| Compound | Space group | Case | Theory | Remark | Result |
|---|---|---|---|---|---|
| a free-standing (101) film of 4 cation layers cut from tetragonal (P42/nmc) Hf0.5Zr0.5O2 | - | indexed on a 3.6 × 3.6 × 5.2 Å cell, Hf and Zr in alternate planes, bare | one-shot HSE06 on r2SCAN+rVV10 orbitals and geometries | not checked against measurements; the k-mesh can miss a band edge | electron affinity (EA) from the bulk conduction band minimum, higher-vacuum-level face 2.33 eV; electron affinity χ of the lower-E_vac face, referenced to the bulk conduction band minimum 2.30 eV |
| monoclinic InAl7N8 | Cm | Ru substitutional on In, an ordered alloy | r2SCAN meta-GGA | this charge state isn't settled | dNN(Ru–N) at q = -1 2.05 Å; distance of the Ru atom from the lattice site, charge -1 0.25 Å |
| isolated system of one neutral sodium atom and one neutral cobalt atom | - | lowest electronic state found, classical scattering by the repulsive part of the potential, by centre-of-mass energy | scalar-relativistic MP2 | not checked against measurements; less sure, as one determinant describes the pair poorly | momentum-transfer cross section at 3000 eV 0.331 Å² |
| grain boundary diffusion of Re along the Σ5 (210)[001] symmetric tilt grain boundary in fcc Ir | - | - | r2SCAN meta-GGA | this method missed its lab check; not relaxed in its magnetic state | segregation energy relative to the most stable site in bulk Ir (negative = favourable) -0.07 eV |
| Ta(NH2)4 → Ta(NH2)3 + NH2 (gas phase) | - | - | CCSD(T)//ωB97X-D3(BJ) | not checked against measurements | bond cleavage energy at 0 K 3.85 eV |
| 5-atom W nucleus on low-cristobalite SiO2(101) covered with 4.9 NH2 per nm² | - | lowest form found, unreacted with the surface | DFT (PBEsol) | the same calculation in r2SCAN+rVV10 missed its lab check; may include a change of the surface itself; rests on an intact structure that is metastable against reacting with the surface; the surface is metastable, as it has a lower form | energy gain per atom on clustering of isolated adatoms (positive if clustering is favourable) 4.18 eV; detachment energy of one atom to an isolated adatom 5.45 eV; E_f/atom, referenced to the bulk metal 3.70 eV; per-atom atomisation energy of the adsorbed cluster into gas-phase atoms, leaving the clean slab 5.45 eV; E_3 + E_2 − EN (adsorbed clusters, N the total number of atoms) 6.13 eV |
| transition state of the gas-phase oxidative addition Rh(acac) + H2O → RhH(acac)(OH) | - | singlet path; acac: acetylacetonate | ωB97X-D3(BJ) | - | length of the breaking O–H bond 1.48 Å; Mayer bond order (MBO) of the O–H bond being broken 0.30; length of the developing rhodium–oxygen bond 2.01 Å; Mayer bond order between the bond-forming Rh and O atoms 0.63; length of the developing rhodium–hydrogen bond 1.54 Å; Mayer bond order between the bond-forming Rh and H atoms 0.72 |
| Al-doped 3C-SiC (F-43m) with 6.25% of the C sites substituted (3.0×10²¹ cm⁻³) | - | periodic array of neutral dopants, at the undoped r2SCAN lattice, no spin-orbit coupling | HSE06 on r2SCAN geometries | not checked against measurements | M_tot per dopant 0.97 μ_B; local magnetic moment of Al 0.14 μ_B; magnetic moment μNN on the neighbors of Al 0.19 μ_B |
| diamond cubic Si | - | C–N complex (C_{i}–N_{Si}), in its lowest form at each charge | r2SCAN meta-GGA | - | relaxation volume ΔV_rel of the 0 charge state -20.2 Å^3; lowest (most negative or least positive) strain derivative of the formation energy among defect orientations, (001) biaxial tension, q = 0 63 meV/%; upper bound over defect orientations of the formation energy change per unit tensile biaxial strain in the (001) plane, defect charge 0 338 meV/%; minimum ∂E_form/∂ε over orientations, uniaxial tension along [110] with lateral relaxation, charge state 0 14 meV/%; strain sensitivity of the defect formation energy under [110] uniaxial tensile stress, signed maximum over orientations (q = 0) 221 meV/% |
| monoclinic HfO2 | - | Si–Si complex (Si_{Hf}–Si_{Hf}), charge 0, atom: O with 1 Si at 1.68 Å and 2 Hf at 2.33 to 2.53 Å, 1.7 Å from the defect | r2SCAN ΔSCF | such values missed their lab check | ΔEB(O 1s) relative to the same site in the perfect lattice 0.33 eV; O 1s binding energy minus its site-averaged value in the defect-free lattice 0.57 eV; initial-state component of the oxygen 1s XPS chemical shift, referenced to the same crystallographic site in the defect-free host 0.14 eV; final-state relaxation contribution to the O 1s BE shift from the perfect-lattice value at the same site 0.19 eV |
| scission of the Si-N bond of Si(NHSiH3)F2-NHSiH3 (a Si3N4 model cluster) by OH⁻ in aqueous solution | - | 3 further explicit waters, etchant at 1 mol/L, associative path | ωB97M-V/SMD//B3LYP-D4 | this method missed its lab check | relative Gibbs energy of the pre-reactive complex (25 °C, separated reactants as zero) 29.4 kJ mol⁻¹; first transition-state free energy with respect to infinitely separated reactants (silicon–oxygen bond formation and hydrogen transfer, 25 °C) 42.4 kJ mol⁻¹; G_rel of the 1st intermediate (adduct, T = 25 °C, referenced to separated reactants) -50.0 kJ mol⁻¹; relative Gibbs energy of TS2 (hydrogen transfer, 25 °C, separated reactants as zero) 5.0 kJ mol⁻¹; free energy of intermediate 2 (an adduct) with respect to the isolated reactants at 25 °C 1.5 kJ mol⁻¹; Gibbs free energy change from the separated reactants to the product complex at 25 °C -73.0 kJ mol⁻¹ |
| formation of Rh(CO)2* and SiCl4* from RhCl(CO)2* and SiCl3* on the Si-terminated (011) facet of MnP-type RhSi (b < a < c setting) | - | - | rev-vdW-DF2 | this method puts whole depositions too far uphill | reaction energy relative to isolated adsorbed species, without coadsorbate interactions 0.75 eV |
| amorphous InGaZnO4 | - | O atom (bonded to 3 Ga; 2.83 Å from the defect) at an O vacancy holding one H (charge +1; as H on metal; the missing O was bonded to 2 Ga and 1 Zn; nearest metals Ga at 1.9 Å, Zn at 2.4 Å, Ga at 2.9 Å, Ga at 3.0 Å and In at 3.5 Å) | LAK on r2SCAN geometries | such values missed their lab check; a learned potential made the glass | nuclear quadrupole coupling constant C_Q of ¹⁷O 4.44 MHz |
| Al3Sc(111) slab with one Zn atom substituted at the Sc site 0.2 Å below its Al/Sc-terminated surface | - | - | RPBE on rescaled rev-vdW-DF2 geometries | the same calculation in rev-vdW-DF2 missed its lab check on pure metals | ΔE_sub (Zn from Zn(s), Sc to Sc(s)) 1.68 eV; energy change on moving the impurity to this site from an equivalent site 4.9 Å below the surface -0.91 eV |
| a-In-Zn-O (cation ratio In:Zn = 5:1) | - | O atom (bonded to 4 In; 2.52 Å from the defect) at an O vacancy holding two H (charge 0; as two H on metals; the missing O was bonded to 3 In; nearest metals In at 2.0 Å, In at 2.1 Å, In at 2.3 Å, In at 2.8 Å and In at 3.3 Å) | r2SCAN meta-GGA | such values missed their lab check; a learned potential made the glass | nuclear quadrupole coupling constant C_Q of ¹⁷O 1.89 MHz; asymmetry parameter η of the electric field gradient tensor 0.37 |
| aqueous reaction HF + [Si(OH)3(OB(OH)3)]⁻ → [B(OH)4]⁻ + SiF(OH)3 | - | undissociated molecules at 1 mol/L in pure water, no explicit solvent | DLPNO-CCSD(T)/CBS//B3LYP-D4 plus ωB97M-V/SMD solvation | ωB97M-V favors borates' fluorination far too much, to judge by measurements; the continuum hydrates HF too weakly; continuum solvation is poor at so high a charge | ΔG_rxn at 25 °C -24.1 kJ mol⁻¹ |